Calculations on acac ligand loss from adsorbed Rh(acac)(CO) to give Rh(CO)* and acac* on Rh(111) (acac: acetylacetonate) with harmonic transition-state theory on rev-vdW-DF2 (remark: this method missed its lab check on barriers) yield a lg(k_fwd/s⁻¹) at 200 °C of 3.5, a lg(k_fwd/s⁻¹) at 300 °C of 5.4, a lg(k_fwd/s⁻¹) at 400 °C of 6.6 and a lg(k_rev/s⁻¹) at 300 °C, site-normalised, unit coverages of 9.7.
With harmonic transition-state theory on optB88-vdW//rev-vdW-DF2, we obtain for the step in which adsorbed AlH(CH3)2 and adsorbed NiCl2 react to give adsorbed AlH(CH3)2Cl and adsorbed NiCl on Al/Ni-terminated NiAl(110) (remark: the same calculation in rev-vdW-DF2 missed its lab check on barriers; only an estimate, as no saddle converged; further bonds break past the saddle) a base-10 logarithm of the per-site forward rate constant in s⁻¹ at 200 °C and unit coverages of 1.4, a base-10 logarithm of the per-site forward rate constant in s⁻¹ at 300 °C and unit coverages of 3.2, a base-10 logarithm of the per-site forward rate constant in s⁻¹ at 400 °C and unit coverages of 4.5 and a lg(k_rev/s⁻¹) at 300 °C, site-normalised, unit coverages of 6.6.
Calculations on the reaction MoO(PhEt)* → Mo(PhEt)* + O* on Mo(321) (PhEt: ethylbenzene) with harmonic transition-state theory on optB88-vdW//rev-vdW-DF2 (remark: the same calculation in rev-vdW-DF2 missed its lab check on barriers) yield a lg(k_fwd/s⁻¹) at 200 °C of 2.2, a lg(k_fwd/s⁻¹) at 300 °C of 4.0, a lg(k_fwd/s⁻¹) at 400 °C of 5.3 and a lg(k_rev/s⁻¹) at 300 °C, site-normalised, unit coverages of 5.1.
With harmonic transition-state theory on rev-vdW-DF2, we obtain for the H-transfer step from adsorbed CH3CHCHCH2 to the Ru(10-15) surface, CH3CHCHCH2* → CH2CHCHCH2* + H* (remark: this method missed its lab check on barriers) a lg(k_fwd/s⁻¹) at 200 °C of 12.9, a lg(k_fwd/s⁻¹) at 300 °C of 12.9, a lg(k_fwd/s⁻¹) at 400 °C of 12.8 and a lg(k_rev/s⁻¹) at 300 °C, site-normalised, unit coverages of 7.1.
Calculations on *SiFI → *SiF + *I on Mo3Si(110) (Si-terminated) with harmonic transition-state theory on rev-vdW-DF2 (remark: this method missed its lab check on barriers) yield a lg(k_fwd/s⁻¹) at 200 °C of 10.9, a lg(k_fwd/s⁻¹) at 300 °C of 11.2, a lg(k_fwd/s⁻¹) at 400 °C of 11.4 and a lg(k_rev/s⁻¹) at 300 °C, site-normalised, unit coverages of 10.5.
Calculations on the reaction SiHF3* → SiHF2* + F* on Ir(211) with harmonic transition-state theory on rev-vdW-DF2 (remark: this method missed its lab check on barriers; it probably has a faster way to split; DFT didn't follow the whole path) yield a lg(k_fwd/s⁻¹) at 200 °C of 4.0, a lg(k_fwd/s⁻¹) at 300 °C of 5.4, a lg(k_fwd/s⁻¹) at 400 °C of 6.3, a lg(k_rev/s⁻¹) at 300 °C, site-normalised, unit coverages of 5.2 and a log10 of the reaction probability per gas-surface collision at 300 °C of -7.7.